Simulation summary

r2SCAN + SOC run on Ba2MgSeO6 [Fm-3m, No. 225], CB electrons finished: Seebeck coefficient (1e+18 cm⁻³ doping, 300 K) = -355 μV/K, Seebeck coefficient (1e+19 cm⁻³ doping, 300 K) = -170 μV/K, Seebeck coefficient (1e+20 cm⁻³ doping, 300 K) = -50 μV/K
HSE06 + SOC run on BaGaGeH [P3m1], electrons finished: Seebeck coefficient (1e+18 cm⁻³ doping, 300 K) = -344 μV/K, Seebeck coefficient (1e+19 cm⁻³ doping, 300 K) = -222 μV/K, Seebeck coefficient (1e+20 cm⁻³ doping, 300 K) = -116 μV/K, Seebeck coefficient (1e+21 cm⁻³ doping, 300 K) = -29 μV/K